Ir(c-CCHCHCHCH)(C<sub>2</sub>H<sub>4</sub>)<sub>2</sub>* → Ir(C<sub>2</sub>H<sub>4</sub>)<sub>2</sub>* + c-CCHCHCHCH* on Ir(100)
functional: harmonic transition-state theory on r2SCAN+rVV10//rev-vdW-DF2
remark: the same calculation in rev-vdW-DF2 missed its lab check on barriers; an adsorbate's ring lies on the surface, and has nearly left its metal
log10 of the forward rate constant in s⁻¹ (200 °C): 7.9
log10 of the forward rate constant in s⁻¹ (300 °C): 8.8
log10 of the forward rate constant in s⁻¹ (400 °C): 9.4

reaction Rh(Me-amd)(CO)2* → Rh(Me-amd)(CO)* + CO* on Rh(111) precovered with 6.4 CH3 per nm², 1.57 nm² cell, Me-amd: N,N'-dimethylacetamidinate
functional: harmonic transition-state theory on r2SCAN+rVV10//rev-vdW-DF2
remark: the same calculation in rev-vdW-DF2 missed its lab check on clean surfaces' barriers; the saddle has no imaginary mode on a rigid slab; the slab's lower magnetic state isn't used; may be too fast, as any rise to the separated fragments isn't counted
log10 of the forward rate constant in s⁻¹ (200 °C): 11.4
log10 of the forward rate constant in s⁻¹ (300 °C): 11.7
log10 of the forward rate constant in s⁻¹ (400 °C): 11.9